compound, method, remark, result
film of Fm-3m Cs2PtCl6 (110) on F-43m GaAs (110), r2SCAN+rVV10, -, ideal work of separation 0.221 J/m2; minimum interfacial distance 2.47 Å; interface dipole barrier 0.716 eV
film of Pm-3m YAg (110) on Pnma LaYO3 (001), r2SCAN+rVV10, this method failed a lab check: work of separation, ideal work of separation 2.05 J/m2
film of Pm-3m TiRu (100) on I4_1/a ZrGeO4 (001), r2SCAN+rVV10, this method failed a lab check: work of separation, ideal work of separation 2.88 J/m2
R-3m Sb(0001) on P-6m2 ZrTe(11-20), r2SCAN+rVV10, -, ideal work of separation 0.779 J/m2; minimum interfacial distance 2.96 Å; contact potential difference 0.788 eV
film of C2/c SrAl4O7 (100) on P4_2/mnm MnO2 (100), r2SCAN+rVV10, -, ideal work of separation 0.873 J/m2; minimum interfacial distance 1.89 Å; interface dipole barrier -3.84 eV
film of F-43m GaP (111)B on P-3m1 MgBr2 (0001), r2SCAN+rVV10, -, ideal work of separation 0.227 J/m2; minimum interfacial distance 2.74 Å; interface dipole barrier 0.913 eV
Fm-3m PtIn2(110) on I-42d AgGaSe2(101), r2SCAN+rVV10, this method failed a lab check: work of separation, ideal work of separation 0.986 J/m2
Fm-3m CaSe(100) on P4/nmm BiOF(001), r2SCAN+rVV10, -, ideal work of separation 0.602 J/m2; minimum interfacial distance 2.36 Å; interface dipole barrier 0.529 eV
2L-ZrSe2, r2SCAN+rVV10, this method failed a lab check: work of separation, W_sep 0.289 J/m2
film of Pnma Sb2S3 (100) on Cc Cu2SiSe3 (010), r2SCAN+rVV10, -, ideal work of separation 0.307 J/m2; minimum interfacial distance 2.24 Å; interface dipole barrier -0.823 eV
P-3m1 Zr5Te6(10-10) on P63/mmc YCuO2(10-10), r2SCAN+rVV10, this method failed a lab check: work of separation, ideal work of separation 1.25 J/m2
film of C2/m CuNbO3 (110) on Fm-3m KBr (100), r2SCAN+rVV10, -, ideal work of separation 0.482 J/m2; minimum interfacial distance 2.63 Å; interface dipole barrier 1.77 eV
film of P6_3/mcm Hf5Si3 (10-10) on I-42m Cu2HgGeS4 (001), r2SCAN+rVV10, this method failed a lab check: work of separation, ideal work of separation 3.24 J/m2
"film of I4/mmm Rb2HgO2 (001) on Pm-3m SrTiO3 (100), coincidence cell 4", r2SCAN+rVV10, -, ideal work of separation 0.335 J/m2; minimum interfacial distance 3.07 Å; interface dipole barrier -1.50 eV
film of I4/mmm BaO2 (001) on Fddd Sc2S3 (001), r2SCAN+rVV10, -, ideal work of separation 0.618 J/m2; minimum interfacial distance 2.04 Å; interface dipole barrier -1.75 eV
film of R-3 NiTiO3 (0001) on F-43m GaSb (111)A, r2SCAN+rVV10, -, ideal work of separation 1.28 J/m2; minimum interfacial distance 1.97 Å; interface dipole barrier -0.797 eV
Fm-3m Ar(110) on I4/mmm Bi2O2Se(103), r2SCAN+rVV10, -, ideal work of separation 0.142 J/m2; minimum interfacial distance 3.37 Å; interface dipole barrier -0.235 eV
film of Fm-3m Ag (111) on I4/mmm SrO2 (001), r2SCAN+rVV10, this method failed a lab check: work of separation, ideal work of separation 0.872 J/m2
"film of I4/mmm TiH2 (101) on Fm-3m Al (100), coincidence cell 2", r2SCAN+rVV10, -, ideal work of separation 1.91 J/m2; minimum interfacial distance 1.89 Å; contact potential difference -0.194 eV
Fm-3m ZrO2(111) on R-3m RbDyO2(0001), r2SCAN+rVV10, -, ideal work of separation 0.283 J/m2; minimum interfacial distance 3.35 Å; interface dipole barrier 1.85 eV
film of Fddd RuAl2 (001) on P-3m1 La2O3 (0001), r2SCAN+rVV10, -, ideal work of separation 1.19 J/m2; minimum interfacial distance 1.92 Å; interface dipole barrier 1.68 eV
"film of P6/mmm LaCu2 (0001) on Fm-3m KF (100), coincidence cell 2", r2SCAN+rVV10, this method failed a lab check: work of separation, ideal work of separation 0.399 J/m2
Pm-3m ThRh3(110) on Im-3m Fe(110), r2SCAN+rVV10, -, ideal work of separation 4.81 J/m2; minimum interfacial distance 2.45 Å; contact potential difference -0.718 eV
film of R-3m Bi (0001) on P2_1/c Ba2Bi2O5 (10-1), r2SCAN+rVV10, this method failed a lab check: work of separation, ideal work of separation 0.318 J/m2
R-3m Tl2O(0001) on R-3m NaErS2(0001), r2SCAN+rVV10, -, ideal work of separation 0.293 J/m2; minimum interfacial distance 3.05 Å; interface dipole barrier 0.775 eV
film of Pnma Bi2S3 (100) on P2_13 ZrOS (110), r2SCAN+rVV10, -, ideal work of separation 0.545 J/m2; minimum interfacial distance 2.64 Å; interface dipole barrier -0.477 eV
film of Cmcm SnSe (010) on P4_2/mnm TiO2 (100), r2SCAN+rVV10, -, ideal work of separation 0.356 J/m2; minimum interfacial distance 2.96 Å; interface dipole barrier -0.985 eV
Pt (111) in contact with rock salt-type KCl (001), r2SCAN+rVV10, this method failed a lab check: a work of adhesion's change between two substrates, ideal work of separation 0.510 J/m2; work of adhesion (lesser of the work of separation and twice the metal surface energy) 0.510 J/m2; contact angle 139 degrees
R-3m PtCoO2(01-12) on Pm-3m BaZrO3(110), r2SCAN+rVV10, this method failed a lab check: work of separation, ideal work of separation 1.71 J/m2
film of Fm-3m Al (111) on Cmcm InI (010), r2SCAN+rVV10, this method failed a lab check: work of separation, ideal work of separation 0.511 J/m2
P-62m CaAgAs(10-10) on P63/mmc Li3P(0001), r2SCAN+rVV10, -, ideal work of separation 1.36 J/m2; minimum interfacial distance 2.47 Å; interface dipole barrier 1.25 eV
"film of Fd-3m CoAl2O4 (110) on Fd-3m Ge (110), coincidence cell 2", r2SCAN+rVV10, -, ideal work of separation 1.28 J/m2; minimum interfacial distance 1.92 Å; interface dipole barrier -0.305 eV